Computed values

[r2SCAN+rVV10] amorphous Hf91Si9 oxide (remark: a learned potential made the glass): average Born effective charge of Hf = 4.98 e, average Born effective charge of O = -2.43 e, average Born effective charge of Si = 3.60 e
[r2SCAN+rVV10] amorphous Hf75Sr19Al6 oxynitride with 28% N (remark: a learned potential made the glass): average Born effective charge of Al = 2.77 e, average Born effective charge of Hf = 4.64 e, average Born effective charge of N = -3.06 e, average Born effective charge of O = -2.51 e, average Born effective charge of Sr = 2.65 e
[r2SCAN+rVV10] a-As6Se94 (remark: a learned potential made the glass): average Born effective charge of As = 1.53 e, average Born effective charge of Se = -0.10 e
[r2SCAN+rVV10] amorphous 67.4ZnO-21.8MgO-3.6Ga2O3-7.3WO3 (mol%) (remark: a learned potential made the glass): average Born effective charge of Ga = 2.81 e, average Born effective charge of Mg = 2.06 e, average Born effective charge of O = -2.01 e, average Born effective charge of W = 5.42 e, average Born effective charge of Zn = 2.09 e
[r2SCAN+rVV10] amorphous 43.5TiO2-38.8SiO2-17.6Nb2O5 (mol%) (remark: a learned potential made the glass): average Born effective charge of Nb = 5.87 e, average Born effective charge of O = -2.23 e, average Born effective charge of Si = 3.91 e, average Born effective charge of Ti = 4.73 e
[r2SCAN+rVV10] amorphous 30.7Al2O3-47.1HfO2-22.2WO3 (mol%) (remark: a learned potential made the glass): average Born effective charge of Al = 3.01 e, average Born effective charge of Hf = 4.88 e, average Born effective charge of O = -2.13 e, average Born effective charge of W = 5.59 e
[r2SCAN+rVV10] a-Si0.67B0.33O1.38N0.303 (remark: a learned potential made the glass): average Born effective charge of B = 2.11 e, average Born effective charge of N = -1.92 e, average Born effective charge of O = -1.67 e, average Born effective charge of Si = 3.25 e
[r2SCAN+rVV10] amorphous 65.3Al2O3-34.7BaO (mol%) (remark: a learned potential made the glass): average Born effective charge of Al = 2.59 e, average Born effective charge of Ba = 2.61 e, average Born effective charge of O = -1.86 e
[r2SCAN+rVV10] a-Si0.58B0.42O1.347N0.296 (remark: a learned potential made the glass): average Born effective charge of B = 2.19 e, average Born effective charge of N = -1.91 e, average Born effective charge of O = -1.65 e, average Born effective charge of Si = 3.22 e
[r2SCAN+rVV10] a-Ge36Se42S22 (remark: a learned potential made the glass): average Born effective charge of Ge = 2.38 e, average Born effective charge of S = -1.55 e, average Born effective charge of Se = -1.22 e
[r2SCAN+rVV10] amorphous 31.6SiO2-29.4SrO-13Al2O3-26ZrO2 (mol%) (remark: a learned potential made the glass): average Born effective charge of Al = 2.72 e, average Born effective charge of O = -1.96 e, average Born effective charge of Si = 3.14 e, average Born effective charge of Sr = 2.50 e, average Born effective charge of Zr = 4.51 e
[r2SCAN+rVV10] a-As40In9Se51 (remark: a learned potential made the glass): average Born effective charge of As = 1.22 e, average Born effective charge of In = 3.08 e, average Born effective charge of Se = -1.51 e
[r2SCAN+rVV10] amorphous 22.7Lu2O3-41.7HfO2-35.6TiO2 (mol%) (remark: a learned potential made the glass): average Born effective charge of Hf = 5.04 e, average Born effective charge of Lu = 3.79 e, average Born effective charge of O = -2.43 e, average Born effective charge of Ti = 4.52 e
[r2SCAN+rVV10] a-Ge14Se86 (remark: a learned potential made the glass): average Born effective charge of Ge = 2.36 e, average Born effective charge of Se = -0.38 e
[r2SCAN+rVV10] amorphous Hf80Y11Ti9 oxide (remark: a learned potential made the glass): average Born effective charge of Hf = 4.97 e, average Born effective charge of O = -2.49 e, average Born effective charge of Ti = 4.73 e, average Born effective charge of Y = 3.96 e
[r2SCAN+rVV10] amorphous 53.5Al2O3-42.5HfO2-3.9La2O3 (mol%) (remark: a learned potential made the glass): average Born effective charge of Al = 2.88 e, average Born effective charge of Hf = 4.60 e, average Born effective charge of La = 4.10 e, average Born effective charge of O = -2.08 e
[r2SCAN+rVV10] amorphous Zn50Ga23Sn15W12 oxide (remark: a learned potential made the glass): average Born effective charge of Ga = 3.00 e, average Born effective charge of O = -2.02 e, average Born effective charge of Sn = 4.05 e, average Born effective charge of W = 5.28 e, average Born effective charge of Zn = 2.22 e
[r2SCAN+rVV10] amorphous 75.4Al2O3-12.3HfO2-12.3SiO2 (mol%) (remark: a learned potential made the glass): average Born effective charge of Al = 2.81 e, average Born effective charge of Hf = 4.47 e, average Born effective charge of O = -1.88 e, average Born effective charge of Si = 3.26 e
[r2SCAN+rVV10] amorphous Si53Ca47 oxide (remark: a learned potential made the glass): average Born effective charge of Ca = 2.34 e, average Born effective charge of O = -1.77 e, average Born effective charge of Si = 3.02 e
[r2SCAN+rVV10] amorphous B33Si31Ca27Al9 oxide (remark: a learned potential made the glass): average Born effective charge of Al = 2.70 e, average Born effective charge of B = 2.16 e, average Born effective charge of Ca = 2.36 e, average Born effective charge of O = -1.67 e, average Born effective charge of Si = 3.13 e
[r2SCAN+rVV10] amorphous 54.2ZnO-20.5In2O3-25.3SnO2 (mol%) (remark: a learned potential made the glass): average Born effective charge of In = 3.27 e, average Born effective charge of O = -2.11 e, average Born effective charge of Sn = 3.95 e, average Born effective charge of Zn = 2.15 e
[r2SCAN+rVV10] amorphous 68B2O3-17Y2O3-15P2O5 (mol%) (remark: a learned potential made the glass): average Born effective charge of B = 2.32 e, average Born effective charge of O = -1.66 e, average Born effective charge of P = 3.59 e, average Born effective charge of Y = 3.66 e
[r2SCAN+rVV10] a-Si0.64B0.29Al0.07O0.496N0.882 (remark: a learned potential made the glass): average Born effective charge of Al = 2.79 e, average Born effective charge of B = 2.07 e, average Born effective charge of N = -2.20 e, average Born effective charge of O = -1.88 e, average Born effective charge of Si = 3.25 e
[r2SCAN+rVV10] a-Si14Ge5Se81 (remark: a learned potential made the glass): average Born effective charge of Ge = 2.32 e, average Born effective charge of Se = -0.54 e, average Born effective charge of Si = 2.30 e